{"formula": "C_O near the a-SiO2/a-InGaZnO4 interface", "case": "4.0 Å into the amorphous InGaZnO4 from interface 1", "xc": "r²SCAN", "remark": "one site in one model; shallow levels aren't counted; includes a wider rearrangement of the stack", "equilibrium charge state for E_F = E_VBM of a-InGaZnO4 [e]": 6, "q(E_F = E_CBM), a-InGaZnO4 [e]": 4}